First-principles data

compound; symmetry; system; theory; remark; result
monoclinic ZrO₂; P2₁/c, #14; rhenium replacing zirconium, net magnetization 0 μB (q = +3), 1 μB (q = +2); DD-r²SCAN; such values missed their lab check; "lattice relaxation energy in charge state +3, starting from the relaxed structure of charge state +2 0.89 eV; Huang–Rhys factor in charge state +3, starting from the geometry of charge state +2 17; effective vibrational energy ħΩ of the charge +3 state along the +3/+2 configuration coordinate 44 meV; lattice relaxation energy in charge state +2, starting from the relaxed structure of charge state +3 0.96 eV; Huang–Rhys factor in charge state +2, starting from the geometry of charge state +3 19; effective vibrational energy ħΩ of the charge +2 state along the +3/+2 configuration coordinate 44 meV"
monoclinic HfO₂; -; sulfur replacing oxygen, at the O site with 3 Hf neighbors (average distance 2.08 Å), spin moment 0 μB in the +6 charge state and 1 μB in the +5 charge state, with the +6 charge state in a metastable structure; r2SCAN; "it has rearranged away from the named sites; the same atoms are lower as another defect; one charge is never the lowest (negative U); an unsure charge correction; such values missed their lab check"; lattice relaxation energy in charge state +5, starting from the relaxed structure of charge state +6 2.71 eV
β-Ga₂O₃; -; oxygen vacancy defect adjacent to the hydrogen interstitial, at the O site with 3 Ga neighbors (average distance 1.91 Å), spin moment 1 μB in the +2 charge state and 0 μB in the +1 charge state, with the +1 charge state in a metastable structure; HSE06; "one charge is never the lowest (negative U); the pair isn't bound at some charges; such values missed their lab check"; "lattice relaxation energy in charge state +2, starting from the relaxed structure of charge state +1 1.31 eV; Huang–Rhys factor in charge state +2, starting from the geometry of charge state +1 44; effective vibrational energy ħΩ of the charge +2 state along the +2/+1 configuration coordinate 25 meV; lattice relaxation energy in charge state +1, starting from the relaxed structure of charge state +2 1.23 eV; Huang–Rhys factor in charge state +1, starting from the geometry of charge state +2 41; effective vibrational energy ħΩ of the charge +1 state along the +2/+1 configuration coordinate 25 meV"
diamond cubic Si; -; rhodium interstitial, net magnetization 1 μB (q = 0), 0 μB (q = -1); HISS; such values missed their lab check; "lattice relaxation energy in charge state 0, starting from the relaxed structure of charge state -1 0.31 eV; Huang–Rhys factor in charge state 0, starting from the geometry of charge state -1 26; effective vibrational energy ħΩ of the charge 0 state along the 0/-1 configuration coordinate 12 meV; lattice relaxation energy in charge state -1, starting from the relaxed structure of charge state 0 0.14 eV; Huang–Rhys factor in charge state -1, starting from the geometry of charge state 0 13; effective vibrational energy ħΩ of the charge -1 state along the 0/-1 configuration coordinate 11 meV"
diamond-cubic Ge; Fd3̄m, #227; substitutional silver, net magnetization 0 μB (q = +1), 1 μB (q = 0); HSE06; "the spin is unsure; such values missed their lab check"; "lattice relaxation energy in charge state +1, starting from the relaxed structure of charge state 0 0.04 eV; Huang–Rhys factor in charge state +1, starting from the geometry of charge state 0 3.9; effective vibrational energy ħΩ of the charge +1 state along the +1/0 configuration coordinate 9 meV; lattice relaxation energy in charge state 0, starting from the relaxed structure of charge state +1 0.04 eV; Huang–Rhys factor in charge state 0, starting from the geometry of charge state +1 4.6; effective vibrational energy ħΩ of the charge 0 state along the +1/0 configuration coordinate 9 meV"
alpha-Al2O3; R-3c; vacancy of O, net spin 0 μB at charge 0 and 1 μB at charge -1; HSE06; "one charge is never the lowest (negative U); from an extrapolated curve; such values missed their lab check"; "lattice relaxation energy in charge state -1, starting from the relaxed structure of charge state 0 1.64 eV; Huang–Rhys factor in charge state -1, starting from the geometry of charge state 0 38"
β-Si₃N₄; -; nitrogen antisite on the silicon site, net magnetization 0 μB (q = -1), 1 μB (q = -2); DD-r²SCAN; such values missed their lab check; "lattice relaxation energy in charge state -1, starting from the relaxed structure of charge state -2 1.22 eV; Huang–Rhys factor in charge state -1, starting from the geometry of charge state -2 15; effective vibrational energy ħΩ of the charge -1 state along the -1/-2 configuration coordinate 75 meV; lattice relaxation energy in charge state -2, starting from the relaxed structure of charge state -1 1.16 eV; Huang–Rhys factor in charge state -2, starting from the geometry of charge state -1 14; effective vibrational energy ħΩ of the charge -2 state along the -1/-2 configuration coordinate 75 meV"
alpha-quartz SiO₂; P3₂21, #154; bismuth replacing silicon, net magnetization 1 μB (q = 0), 0 μB (q = -1); HSE06; such values missed their lab check; "lattice relaxation energy in charge state 0, starting from the relaxed structure of charge state -1 1.41 eV; lattice relaxation energy in charge state -1, starting from the relaxed structure of charge state 0 1.29 eV"